First-principles data

gaseous RuOF4, name: tetrafluorooxoruthenium by ωB97X-D3(BJ) → Ru-O distance 1.581 Å, Ru-F distance (center to ligand) 1.829 Å, smallest F-Ru-F angle 83 degrees, largest F-Ru-F angle 140 degrees, F-Ru-O angle 110 degrees